Computed values

## monoclinic Fe3Co2Pt3Ni4 (Pm), neutral Pt vacancy (VPt) (next to 3 Co, 4 Fe, 1 Ni and 4 Pt), simulation box of 24 atoms
TM results
density of states N(E) averaged over approximately EF ± 0.4 eV: 0.750 states/eV per atom
spin polarization near the Fermi level: -50.99 %
net spin magnetisation per cell: 31.94 μ_B
largest atomic spin magnetic moment: 3.013 μ_B

## orthorhombic K2TlBr3 (Immm), (100) facet, 9.3 Å slab
HSE06 results
calculated minimum direct energy gap: 4.399 eV